DFT results

r2SCAN+U predicts that orthorhombic CuPdO2 (Pmmm) has a shear modulus of 26 GPa and a Young's modulus E of 73 GPa. hybrid DFT (HSE06) predicts that orthorhombic ordered LiGa1.4Al0.6SnSb (Pmm2) has a calculated energy band gap of 0.00 eV. DFT (r2SCAN) gives LiNiAl2 (Fm-3m) a resistivity ρ at 300 K of 4.9 uOhm cm. isotropic Eliashberg theory in r2SCAN gives trigonal BaPr2Se3 (P-3m1) an isotropic Eliashberg T_c of 0.4 K. DFT (r2SCAN) gives LiAl4O5(OH)3 (P21/m) an E_form of -2.59 eV/atom. DFT (r2SCAN) predicts that tetragonal ordered Hf0.5Zr0.5Cu (P4mm) has a r2SCAN full-QHA average linear CTE at 300 K of 10.3 ppm/K, a fraction of the positive contribution to thermal expansion canceled by modes with negative Grüneisen parameters at 300 K (r2SCAN) of 0.00 % and a thermal stress σ_th per kelvin on Si (α from r2SCAN) of 1.50 MPa/K. DFT (r2SCAN) gives tetragonal Cu13Al2SnS16 (I-42m) a shear modulus of 24 GPa and a Young's modulus E of 67 GPa. r2SCAN with independent particles and G0W0's gap, at 589 nm predicts that BSb (F-43m) has a Δn at 589 nm (for hν < direct E_g) of 0.000 and an index of refraction at λ = 589 nm (if hν is below the direct bandgap) of 3.40. DFT (r2SCAN) gives tetragonal Rh2Ga9 (I4/m) an incompressibility of 87 GPa. Boltzmann equation in PET-MAD, on a structure that the potential relaxed and DFT didn't gives CoAlO3 (R-3) (temperature: 300) a MLIP-BTE fraction of phonon thermal conductivity arising from intermode tunneling at 300 K of 0.70 %, a four-phonon scattering rate normalized to the total rate for heat-carrying phonons at 300 K (BTE with MLP force constants) of 2.2 %, a thermal-conductivity-weighted median phonon mean free path at 300 K from the BTE with a machine-learning interatomic potential of 65.9 nm, a lattice thermal conductivity κ_a at 300 K (Boltzmann transport, ML potential) of 36.15 W/m·K, a b-axis lattice thermal conductivity at 300 K (machine-learned interatomic potential, phonon BTE) of 36.15 W/m·K and a phonon thermal conductivity along the c axis at 300 K from the BTE with an ML potential of 34.17 W/m·K. r2SCAN+rVV10 predicts that cubic Ba3PbS4 (Pm-3m) has an electron effective mass for density of states calculations of 0.92 m0, a hole DOS mass of 0.28 m0, a minimum interband spacing to the next-higher band over near-edge electron states of 0.00 eV, an electron effective mass in the lightest direction of 0.26 m0, an effective electron mass m_n* in the direction of largest mass of 0.26 m0 and an absolute CBM offset between spin channels of 0.00 eV. DFT (r2SCAN) gives CrB-type niobium monoboride a bandwidth of hyperbolic dispersion of 0.00 eV, a CIE 1976 a,b chroma of 8, a CIE 1976 lightness (L*) of 77, a CIELAB a* of 2, a colour coordinate b* of 8 and a minimum plasma frequency over polarization directions of 4.19 eV.